formula & case & theory & remark & result \\
\hline
freestanding ZrO₂ membrane with (010) faces and 2 cation layers, derived from the polar oIII polymorph (Pca2_1) & top and bottom surfaces each with 2 adsorbed H₂O per 27 Å² cell, polar direction c & r2SCAN+rVV10 & not checked against measurements & average Bader charge per cation in cation layer 1 from each surface, both sides averaged 2.69 e \\
a free-standing (010) film of 5 cation layers cut from polar orthorhombic (Pca21) Hf0.5Zr0.5O2 & polar axis c, Hf and Zr in alternate planes, bare & r2SCAN+rVV10 & not checked against measurements & average Bader charge on the cations of cation plane 1, counting from the surface of higher vacuum energy 2.58 e; average Bader charge on the cations of cation plane 2, counting from the surface of higher vacuum energy 2.65 e; average Bader charge on the cations of cation plane 3, counting from the surface of higher vacuum energy 2.67 e; average Bader charge on the cations of cation plane 4, counting from the surface of higher vacuum energy 2.66 e; average Bader charge on the cations of cation plane 5, counting from the surface of higher vacuum energy 2.58 e \\
freestanding HfO₂ membrane with (110) faces and 10 cation layers, derived from the polar oIII polymorph (Pca2_1) & bulk P ∥ c, clean slab & r2SCAN+rVV10 & not checked against measurements & average Bader charge per cation in cation layer 1 from each surface, both sides averaged 2.57 e; average Bader charge per cation in cation layer 2 from each surface, both sides averaged 2.65 e; average Bader charge per cation in cation layer 3 from each surface, both sides averaged 2.66 e; average Bader charge per cation in cation layer 4 from each surface, both sides averaged 2.66 e; average Bader charge per cation in cation layer 5 from each surface, both sides averaged 2.66 e \\